DFT results

| crystal | space group | case | functional | remark | result |
|---|---|---|---|---|---|
| a-InGaZnO (In:Ga:Zn = 5:1:6) | - | O atom (bonded to 1 In and 3 Zn; 3.82 Å from the defect) at an O vacancy holding one H (charge +1; as H on metal; the missing O was bonded to 4 In; nearest metals In at 1.9 Å, In at 2.3 Å, In at 2.3 Å, In at 2.4 Å and In at 3.8 Å) | LAK on r2SCAN geometries | such values missed their lab check; a learned potential made the glass | oxygen-17 quadrupolar coupling C_Q -2.10 MHz |
| a-InGaZnO (In:Ga:Zn = 1:2:1) | - | In atom (bonded to 5 O; 2.90 Å from the defect) at an O vacancy holding one H (charge -1; as H on metal; the missing O was bonded to 1 In and 2 Ga; nearest metals Ga at 1.9 Å, In at 2.5 Å, Ga at 2.7 Å, In at 3.0 Å and In at 3.6 Å) | HSE06 on r2SCAN geometries | such values missed their lab check, which had only other elements; a learned potential made the glass; metals trap two of the electrons, and in HSE06 such forms are almost never as stable as charge +1; includes a lasting rearrangement of the glass; the sign means little, as η is near 1 | QCC C_Q for In-115 -159 MHz |
| reaction MoO2Br2(g) + 5 SiH3N(CH3)2(g) → MoSi2(s) + 5 CH3NCH2(g) + SiBr2(g) + 2 SiO(g) + 10 H2(g) | - | - | RPBE//rev-vdW-DF2 | this method missed its lab check, putting depositions too far uphill | electronic energy change of the reaction, ΔE 8.00 eV; Gibbs free energy of reaction at 200 °C and 1 bar partial pressure of each gas -0.50 eV; Gibbs free energy of reaction at 300 °C and 1 bar partial pressure of each gas -2.00 eV; Gibbs free energy of reaction at 400 °C and 1 bar partial pressure of each gas -3.52 eV |
| hydroxylated monoclinic ZrO2(-111), with 2.3 terminal OH, 2.3 bridging OH and 2.3 H2O per nm² | - | etch step *Zr + *OH + HF(g) → *Zr-F + H2O(g) (HF turning OH into H2O), cell area 1.33 nm² | HSE06-D3(BJ)//r2SCAN+rVV10 | not checked against measurements | adsorption energy E_ads before reaction (negative = exothermic) -0.81 eV; E_rxn (non-interacting products minus non-interacting reactants) -0.32 eV; ΔE on going from isolated reactants to isolated products at the preferred site among those tested -0.47 eV; reaction energy from separated reactants to adsorbed products -1.42 eV |
| clean Si0.5Ge0.5(100) with the p(2×2) buckled-dimer reconstruction | - | one impact of a neutral 25 eV Ar atom, incident along the normal, aimed at a point 0.1 Å from the middle of the widest gap between the top atoms, on a line that passes 0.51 Å from Ge 2.9 Å below the top and 1.52 Å from Ge 4.3 Å below the top, slab at 0 K | r2SCAN molecular dynamics | one trajectory, not a mean | maximum depth reached by the incident Ar (zero at the highest slab atom, positive into the slab) 1.75 Å; closest approach d_min of the incident particle to any Ge atom 1.64 Å; closest approach d_min of the incident particle to any Si atom 2.16 Å; maximum recoil energy of any Si target atom 2.93 eV; maximum recoil energy of any Ge target atom 8.10 eV |
| monoclinic (P21/c) ZrO2 with Gd on 6.25% of the cation sites and compensating vacancies on 1.56% of the O sites | - | stress-free, one quasi-random Zr30Gd2O63 cell | r2SCAN+rVV10 | - | mean qB(Gd) 2.20 e; mean qB(Zr) 2.68 e; mean qB(O) -1.35 e |
| the gas-phase reaction [ScMe3]2 → 2 ScMe3 | - | - | CCSD(T)//PBE0-D3(BJ) | not checked against measurements | ΔH_diss(298 K) 239.6 kJ/mol |
| hydroxylated monoclinic HfO2 (-111) facet with 2.3 terminal OH and 2.3 μ-OH groups per nm² | - | surface Hf atom (bonded to 6 O, and to O of the adsorbate; 1.8 Å below the adsorbate-free surface's top heavy atom) beside intact adsorbed iPrOH, adsorbed at an areal density of 0.76/nm² | PBEsol ΔSCF on r2SCAN+rVV10 geometries | its lab check passed, but had no case like this; less sure for a transition metal in a compound | EB(Hf 4f7/2) − EB(substrate Hf 4f7/2) 0.15 eV |
| amorphous oxide of In and Ga in the atomic ratio 1:2 | - | Ga atom (neighbours O at 1.83, 1.90, 2.01, 2.03 and 2.07 Å; nearest metal Ga at 2.98 Å; 2.09 Å from the defect) at an O vacancy (charge +1; the missing O was bonded to 1 In and 3 Ga; nearest metals Ga at 2.1 Å, In at 2.1 Å, Ga at 2.2 Å, Ga at 2.4 Å and Ga at 3.2 Å) | HSE06 on r2SCAN geometries | a learned potential made the glass; it may ionize in a larger cell; this form is never the stable one in HSE06 | s-projected atomic spin population (PAW sphere) 0.007 electrons; p contribution to the atom's net spin in its projector augmented-wave (PAW) sphere 0.006 electrons; d component of the site-projected spin magnetisation (PAW sphere) 0.001 electrons |
| Hf2CuSi4 | Cmcm, orthorhombic | r2SCAN-optimized geometry with lattice parameters c < a < b | LAK + Boltzmann transport with a constant mean free path | not checked against measurements | transverse ordinary magnetoresistance Δρ/ρ0 (three-axis mean, B × mean free path = 100 T·nm) 3.4 %; transverse ordinary magnetoresistance Δρ/ρ0 (three-axis mean, B × mean free path = 1000 T·nm) 90 %; longitudinal orbital magnetoresistance Δρ/ρ at Bℓ = 100 T nm, averaged over three axes 1.6 %; longitudinal orbital magnetoresistance Δρ/ρ at Bℓ = 1000 T nm, averaged over three axes 22 % |
| aqueous conversion of [TaO(OH)4(H2O)]⁻ (distorted octahedral, singlet) to [Ta(OH)6]⁻ (octahedral, singlet) | - | atom balance closed with H2O(liq) | LC-ωPBE-D3(BJ)/SMD//B3LYP-D4 with no outer waters | not checked against measurements | standard Gibbs energy change (ΔG°, 25 °C) -3.8 kJ/mol |
| gas-phase ion-pair formation e⁻ + Ir(MeCp)(CO)2 → Ir(CO)2⁻ + MeCp⁺ + e⁻ | - | - | ωB97M-V//ωB97X-D3(BJ) | not checked against measurements; far from the other functionals; a ground state's spin is unsure | 0 K thermochemical limit for the reaction 10.37 eV |
| hydroxylated α-Al2O3(0001) (15.3 bridging OH/nm²) | - | C atom (in C6H16HfN2; bonded to 2 H, N and C; C-N 1.45 Å, C-C 1.53 Å) of the adsorbed product of the step O-H* + O-Hf(NEtMe)3* → (O)2Hf(NEtMe)2* + HNEtMe (earlier: Hf(NEtMe)4 binds at O-H and loses NEtMe as HNEtMe), adsorbed at an areal density of 0.73/nm² | r2SCAN+rVV10 | the product may have lower forms | length of the shortest carbon–hydrogen bond 1.10 Å; largest bonded C–H distance 1.11 Å; height above the topmost non-hydrogen atom of the adsorbate-free surface 3.4 Å |
| wurtzite CdSe | P63mc | Ag on Cd's site, with the pure elements as reservoirs | DFT-HSE06 | not checked against measurements | formation energy (EF = Eg/2) 1.81 eV; energetically most favorable charge state, Fermi level halfway between VBM and CBM -1 e; defect formation energy ΔHD,q (q = 0, EF = EV) 2.21 eV; defect formation energy ΔHD,q (q = -1, EF = EV) 2.60 eV |
| α-quartz SiO2 | - | P–O defect pair (P_{Si}–O_{i}), charge +1, atom: Si with 4 O at 1.60 to 1.69 Å, 3.1 Å from the defect | HSE06 ΔSCF on r2SCAN geometries | such values missed their lab check; the frozen core may make Si's shifts 10 to 20% too large | ΔEB(Si 2p) relative to the perfect crystal 1.41 eV |
| gas-phase reaction BH2(OH) → BH(OH) + H | - | - | ωB97M(2)//PBE0-D3(BJ) | not checked against measurements | ΔH_diss(298 K) of the bond 436.2 kJ/mol |
| Mo | Im-3m, cubic | Cl bound to a monovacancy, Cl adjacent to 9 Mo | DFT-r2SCAN | rough, from a coarse k-mesh | Ω_rel 0.5 Å3 |
| bare bixbyite In2O3(111) | - | Cl atom (in Cl3Hf; bonded to Hf; Cl-Hf 2.32 Å) of the adsorbed product of the step HfCl4 → HfCl3* + Cl*, coverage 0.56 per nm² | PBEsol ΔSCF on r2SCAN+rVV10 geometries | not checked against measurements; the product may have lower forms | Cl 2p3/2 XPS chemical shift referenced to the Cl atom bonded to Hf in the free HfCl4 molecule -2.41 eV |
| LaRhSn | P-62m, hexagonal | relaxed using the r2SCAN functional | r2SCAN + Boltzmann transport with a constant mean free path | this method missed its lab check | ordinary low-field Hall coefficient RH for B ∥ a at 295 K (negative for electrons) 0.007 ×10⁻¹⁰ m³/C; low-field ordinary Hall coefficient RH at 295 K for B ∥ c 5.13 ×10⁻¹⁰ m³/C; directional mean of the ordinary Hall coefficient for ωcτ ≪ 1 at 295 K (RH < 0 for electrons) 1.72 ×10⁻¹⁰ m³/C |
| conversion of [Si(OH)3(BH3)]⁻ and CH3C(O)OOH to [Si(OH)3(OBH3)]⁻ and CH3COOH in water | - | 1 M undissociated species in pure water, implicit solvent only | ωB97M-V/C-PCM//B3LYP-D4 | checked against only a few measurements | Gibbs free energy of reaction at 25 °C -486.0 kJ/mol |
| wurtzite AlN doped with Sc (41.7% of all cation sites), with the dopants filling adjacent c-planes in sequence | - | Al28Sc20N48 cell relaxed to zero stress, spatially uniform P reversal passing through the layered hexagonal configuration | HSE06 on r2SCAN+rVV10 geometries | not checked against measurements | energy barrier to polarisation reversal, ΔEb 52.8 meV per formula unit |
| H2O(ads) on clean Ru(10-10) | - | not dissociated, surface concentration 1.09E14 cm-2 | RPBE | - | shortest adsorbate–surface O–Ru distance 2.37 Å |
| one tin atom incorporated on the silicon sublattice in the outermost plane of the silicon-terminated (111) face of CoSi2 | - | - | rev-vdW-DF2 | this method missed its lab check on pure metals; the thin clean slab is slightly more stable with its upper planes slid | Sn-for-Si substitution energy vs. α-Sn(s) and Si(s) -0.09 eV; E_seg (vs. equivalent site 6.1 Å deep, negative when this site is preferred) -1.79 eV |
| SrNi5P3 | Cmcm | r2SCAN structure, axes a < c < b | LAK | - | ballistic-limit conductance per cross-sectional area, current crossing the (001) plane 0.306 ×10¹⁵ S/m²; ballistic-limit conductance per cross-sectional area, current crossing the (100) plane 0.421 ×10¹⁵ S/m²; ballistic-limit conductance per cross-sectional area, current crossing the (010) plane 0.280 ×10¹⁵ S/m²; ballistic-limit conductance per cross-sectional area, current crossing the (110) plane 0.416 ×10¹⁵ S/m²; ballistic-limit conductance per cross-sectional area, current crossing the (101) plane 0.424 ×10¹⁵ S/m²; ballistic-limit conductance per cross-sectional area, current crossing the (011) plane 0.310 ×10¹⁵ S/m² |
| bare Ge(100), with buckled dimers (p(2×2)) | - | SiH4 adsorbed, 1.28 nm² cell | transition-state theory on optB88-vdW//r2SCAN+rVV10 | not checked against measurements | Arrhenius desorption activation energy of the intact molecule at 250 °C 0.24 eV; log10[k_des,mol (s⁻¹)] at 150 °C 11.4; log10[k_des,mol (s⁻¹)] at 250 °C 12.0; log10[k_des,mol (s⁻¹)] at 350 °C 12.4; log10[k_des,mol (s⁻¹)] at 450 °C 12.6 |
| gas-phase ion-pair formation e⁻ + BMe(NMe2) → BMe⁺ + NMe2⁻ + e⁻ | - | - | CCSD(T)//ωB97X-D3(BJ) | not checked against measurements | 0 K thermochemical limit for the reaction 12.41 eV |
| Cu | Fm-3m, cubic | interstitial H-H pair, supercell size: 108 sites | RPBE on rescaled r2SCAN geometries | not checked against measurements | binding energy Eb in the most energetically favorable arrangement identified (positive values indicate attraction) 0.008 eV |
| aqueous cleavage of the Si-O bond of Si(OSi(OH)3)F2-OSi(OH)3 (a cluster model of SiO2) by water | - | pure water, 3 explicit water molecules added, via the associative pathway | ωB97M-V/SMD//B3LYP-D4 | this method missed its lab check | electronic energy of the entrance-channel complex relative to the separated-reactant asymptote -59.4 kJ/mol; electronic energy of transition state 1 (silicon–oxygen bond formation) referenced to the infinitely separated reactants -38.8 kJ/mol; ΔE_elec of the first intermediate (adduct) vs. separated reactants -52.6 kJ/mol; ΔE(TS2, H transfer) relative to separated reactants -29.4 kJ/mol; electronic energy change on forming the second intermediate (an adduct) from the isolated reactants -34.6 kJ/mol; electronic energy of transition state 3, where the silicon–oxygen bond breaks and hydrogen is transferred, relative to infinitely separated reactants -17.5 kJ/mol |
| clean Co(0001) | - | ordered monolayer of the thiol C8H18S (R-SH → RS* + ½ H2, R = octyl), grafting density 4.76 molecules/nm², 1 per simulation cell | r2SCAN+rVV10 on rev-vdW-DF2 geometries | not checked against measurements | average reaction energy per adsorbate (uncoated surface and gas as reference, negative = favourable) -2.30 eV; substrate workfunction (WF) before SAM deposition 5.12 eV |
| monoclinic (P21/c) ZrO2 with Al on 6.25% of the cation sites and F on 3.12% of the anion sites | - | stress-free, one quasi-random Zr30Al2O62F2 cell | r2SCAN+rVV10 | - | unit-cell angle β 98.9 °; volume per cation 34.85 Å3 |
| Mn–La pair (neutral atoms, isolated) | - | CM-frame energies, classical scattering off the repulsive wall of the lowest electronic state found | scalar-relativistic MP2 | not checked against measurements; less sure, as one determinant describes the pair poorly; far from CCSD(T), as second order isn't enough | diffusion cross section at 100 eV 4.04 Å²; diffusion cross section at 300 eV 2.66 Å²; diffusion cross section at 1000 eV 1.50 Å²; diffusion cross section at 3000 eV 0.795 Å² |
| (321) twin grain boundary of β-Sn | - | - | RPBE | the same calculation in r2SCAN missed its lab check; the boundary is a wide layer; sensitive to the k-points | specific grain boundary energy 0.162 J/m2 |